the reaction Al(C2H5)F2* → Al(C2H5)F* + F* on Al-terminated RuAl(100) by harmonic transition-state theory on r2SCAN+rVV10//rev-vdW-DF2 (remark: the same calculation in rev-vdW-DF2 missed its lab check on barriers) → log10 of the forward rate constant in s⁻¹ (200 °C) -0.3, log10 of the forward rate constant in s⁻¹ (300 °C) 2.1, log10 of the forward rate constant in s⁻¹ (400 °C) 3.8, log10 of the backward rate constant in s⁻¹ (300 °C, per site at unit coverages) 10.3, log10 of the reaction probability per collision from the gas (300 °C) 0.0
otherwise H-passivated Si(001)-(2×1) surface, band of the scissor of AsH2 bonded to Ge (one mode per cell) at the reacting site after the step AsH3(g) → AsH2* + H* (at the two atoms of one dimer (bare Ge and bare Ge)), cell covering 2.4 square nanometres by PBEsol (remark: not checked against measurements; the product may have lower forms) → infrared intensity (per cell, field normal to the surface) 0.2 km/mol
non-crystalline In–Ga–Zn oxide with [In]:[Ga]:[Zn] = 2:3:1, In atom (neighbours O at 2.06, 2.17, 2.25 and 2.25 Å; nearest metal Zn at 2.94 Å; 3.85 Å from the defect) with the most spin in its sphere at an O vacancy holding one H (charge 0; as H on metal; the missing O was bonded to 1 In and 2 Ga; nearest metals In at 2.0 Å, Zn at 2.2 Å, In at 3.1 Å, Ga at 3.2 Å and Ga at 3.2 Å) by HSE06 on r2SCAN geometries (remark: not checked against measurements; a learned potential made the glass; this method's Ga and In couplings were 30 to 70% too small in two measured radicals; the isotropic part lacks core polarization; this form is never the stable one in HSE06) → isotropic ¹¹⁵In hyperfine coupling 4584 MHz, principal ¹¹⁵In hyperfine value (smallest in size) 4489 MHz, principal ¹¹⁵In hyperfine value (middle in size) 4490 MHz, principal ¹¹⁵In hyperfine value (largest in size) 4773 MHz
Mg-substituted InGaZnO$_{4}$ (R3m, 11.1% of the Zn sublattice, 1.4×10²¹ cm⁻³), crystalline, separate Ga and Zn layers, periodic dopants (q = 0), undoped r2SCAN cell, w/o SOC by TASK on r2SCAN geometries (remark: not checked against measurements) → theoretical band gap of the undoped host 2.672 eV, theoretical gap between the doped cell's filled and empty bands (at the sampled k-points) 2.781 eV
adsorbate-free α-Al$_{2}$O$_{3}$(0001), ordered monolayer of the thiol C12H23F3S (R-SH → RS* + H*, R = 12,12,12-trifluorododecyl, H* on a surface anion), Γ = 3.41 molecules nm⁻², 2/cell by rev-vdW-DF2 (remark: this kind of calculation missed its lab check; such changes were mostly too negative) → change in work function on coating (the step in the vacuum level, with no band bending) 2.31 eV
hydroxylated α-cristobalite SiO$_{2}$(101) (single silanols, 4.9 OH/nm²), O atom (in a molecule with no bond to the surface; bonded to H and C; accepting 2 H bonds from O, donating an H bond to O) of intact adsorbed iPrOH, adsorbed at an areal density of 0.61/nm² by HSE06 ΔSCF on r2SCAN+rVV10 geometries (remark: not checked against measurements) → core-level O 1s binding-energy shift (relative to O bonded to H and C in gaseous iPrOH) 0.13 eV
the reaction CHCHCHCHCH* → CHCHCH* + C2H2* on Cu(111) by rev-vdW-DF2 (remark: this method missed its lab check) → activation barrier from the adsorbed reactant 1.37 eV
TiCp(NMe2)3 adsorbed on bare C54-TiSi2(001), undissociated, 0.64 molecules/nm² by rev-vdW-DF2 (remark: not checked against measurements; the thin slab distorts; the surface is metastable, as it has a lower form) → adsorption energy (negative if bound) -1.34 eV
Lu$_{4}$B$_{3}$C$_{4}$ in P$\bar{1}$, crystal structure from r²SCAN, cell edges a, b, c in order of increasing length by LAK + Boltzmann transport with a constant mean free path (remark: the same calculation in r2SCAN missed its lab check; the mean Hall coefficient's sign depends on the scattering that is assumed; so anisotropic that a polycrystal's value can lie far from the mean) → ordinary weak-field Hall coefficient at 295 K (negative if electron-like) (averaged over directions) -0.097 ×10⁻¹⁰ m³/C
cerium-doped Hf$_{0.5}$Zr$_{0.5}$O$_{2}$, antipolar orthorhombic phase (Pbca), dopant concentration 9.38% of cation sites, zero pressure, one Zr$_{15}$Hf$_{14}$Ce$_{3}$O$_{64}$ SQS by PBEsol (remark: not checked against measurements) → energy relative to the polar Pca21 phase -8.0 meV per formula unit
the gas-phase oxidative addition Ir(C2H4)Cp + CH3OH → IrH(C2H4)(CH3O)Cp by ωB97X-D3(BJ) → reaction entropy at 298 K and 1 bar -176.2 J/(mol K), zero-point contribution to the reaction enthalpy 5.2 kJ/mol
N-doped amorphous In-Ga-O (one N_O, In:Ga = 1:1), at an O site with original Ga–O bonds of 1.98 and 2.04 Å and In–O bonds of 2.16 and 2.54 Å by DD-PBE0 (remark: a learned potential made the glass; not checked against measurements, and a related check on crystals missed; a single hole may be bound too weakly; one site in one model) → effective correlation energy U -0.64 eV